Simulation summary

Within r2SCAN on HSE06 geometries, the lithium–barium complex (Li$_{i}$–Ba$_{Hf}$) in monoclinic hafnium dioxide (charge 0, spin 1/2, about C1 symmetry, nucleus: Hf with 7 O at 2.02 to 2.22 Å, 2.17 Å from the atom with the most spin) (remark: this charge is never the stable one) is found to have a net spin on the atom (in its Voronoi cell) of -0.006 electrons.
Within r2SCAN on HSE06 geometries, rhenium in an interstitial position (Re$_{i}$) in diamond cubic elemental silicon in Fd$\bar{3}$m (charge 0, spin 1/2, about D2 symmetry, nucleus: Si with 4 Si at 2.35 to 2.39 Å and 1 Re at 2.72 Å, 2.72 Å from the atom with the most spin, mean of 2 alike, the lower in axial coupling's size of 2 such) is found to have a net spin on the atom (in its Voronoi cell) of 0.004 electrons.